DFT results

| crystal | space group | system | method | remark | result |
|---|---|---|---|---|---|
| hexagonal NbV2N3 | P-6m2 | neutral N interstitial (N_i), 24-atom cell | PBE | - | density of states within about 0.4 eV of the Fermi level 0.305 states/eV per atom |
| L11 PtCu | R-3m | neutral Pt-on-Cu antisite, 32-atom cell | PBE | - | density of states within about 0.4 eV of the Fermi level 0.597 states/eV per atom |
| FeB-type TiSi | - | neutral Si-site vacancy (V_Si), 32-atom cell | r²SCAN | - | density of states within about 0.4 eV of the Fermi level 0.536 states/eV per atom |
| pyrite-type PdAs2 | - | Au-on-Pd substitution (Au_Pd), 1 in 8 | TPSS | - | density of states within about 0.4 eV of the Fermi level 0.276 states/eV per atom |
| tetragonal Mn3Ba2As2O2 | I-4m2 | Te-on-As substitution (Te_As), 1 in 8 | PBEsol | - | density of states within about 0.4 eV of the Fermi level 0.419 states/eV per atom; net spin moment of the cell 16.02 μB; largest spin moment on one atom 3.412 μB |
| TaSiC2 | P3m1 | Bi substituting for Si (site 3 of 3), 1 in 9 | optB86b-vdW | - | density of states within about 0.4 eV of the Fermi level 0.299 states/eV per atom |
| CsAg4Se3 | P4/mmm | N substituting for Se (4-fold site), 1 in 12 | LDA | - | density of states within about 0.4 eV of the Fermi level 0.445 states/eV per atom |
| tetragonal NbHfO4 | P-4m2 | Bi-on-Nb substitution (Bi_Nb), 1 in 4 | PBEsol | doubtful | density of states within about 0.4 eV of the Fermi level 0.292 states/eV per atom |
| Cr3Si-type PtNb3 | - | neutral Pt-site vacancy (V_Pt), 32-atom cell | r²SCAN | - | density of states within about 0.4 eV of the Fermi level 1.021 states/eV per atom |
| monoclinic ordered TiSi0.75Ge0.25 | P2/m | Ta-on-Ti substitution (Ta_Ti) (site 1 of 2), 25% Ta | PBE+SOC | - | density of states within about 0.4 eV of the Fermi level 0.584 states/eV per atom |
| Pt3TeSSe4 | Cm | - | r²SCAN+rVV10 | - | density of states within about 0.4 eV of the Fermi level 0.246 states/eV per atom |
| half-Heusler MnPtSn | F-43m | Zn substituting for Mn, 1 in 8 | PBEsol | - | density of states within about 0.4 eV of the Fermi level 0.547 states/eV per atom; spin polarisation near the Fermi level -15.16 %; net spin moment of the cell 25.56 μB; largest spin moment on one atom 3.652 μB |
| monoclinic NbAsP | C2/m | O-on-P substitution (O_P), 1 in 12 | PBE | - | density of states within about 0.4 eV of the Fermi level 0.203 states/eV per atom |
| trigonal Hf6O | P-31c | - | LDA | - | density of states within about 0.4 eV of the Fermi level 0.631 states/eV per atom |
| monoclinic ReMo3S5Te2Se | Pm | - | rev-vdW-DF2 | doubtful | density of states within about 0.4 eV of the Fermi level 0.321 states/eV per atom |
| trigonal Pb2Ag5O6 | P-31m | Na-on-Ag substitution (Na_Ag) (3-fold site), 1 in 10 | PBE | - | density of states within about 0.4 eV of the Fermi level 0.111 states/eV per atom |
| monoclinic NbVO4 | P21/c | neutral O-site vacancy (v_O) (next to 2 Nb and 1 V), 36-atom cell | WC | - | density of states within about 0.4 eV of the Fermi level 0.439 states/eV per atom; spin polarisation near the Fermi level 56.79 %; net spin moment of the cell 12.48 μB; largest spin moment on one atom 1.774 μB |
| trigonal ordered Hf0.5Ti0.5N | P-3m1 | C-on-N substitution (C_N), 12.5% C | r²SCAN | - | density of states within about 0.4 eV of the Fermi level 0.298 states/eV per atom |
| orthorhombic Ti2ZrHfSi8 | Amm2 | neutral Si-site vacancy (V_Si) (site 4 of 6), 36-atom cell | r²SCAN | - | density of states within about 0.4 eV of the Fermi level 0.268 states/eV per atom |
| 4H-Ag | P63/mmc | Pt on a lattice site (Pt_Ag) (site 2 of 2), 1 in 36 | PBEsol | - | density of states within about 0.4 eV of the Fermi level 0.299 states/eV per atom |
| hexagonal Ru3LaSi2 | P6/mmm | Ga-on-Si substitution (Ga_Si), 16.7% Ga | PBE | - | density of states within about 0.4 eV of the Fermi level 0.843 states/eV per atom |
| LiNi2Tl | P63/mmc | - | PBEsol | - | density of states within about 0.4 eV of the Fermi level 0.721 states/eV per atom |
| trigonal Nb2W | P-3m1 | neutral interstitial H atom (H_i), under +1% of biaxial strain in the (0001) plane ({111} on the underlying cubic axes), 27-atom cell | r²SCAN | - | density of states within about 0.4 eV of the Fermi level 0.824 states/eV per atom |
| VO2(R) | - | F-on-O substitution (F_O), 12.5% F | PBEsol | - | density of states within about 0.4 eV of the Fermi level 0.482 states/eV per atom; spin polarisation near the Fermi level 75.84 %; net spin moment of the cell 4.999 μB; largest spin moment on one atom 1.028 μB |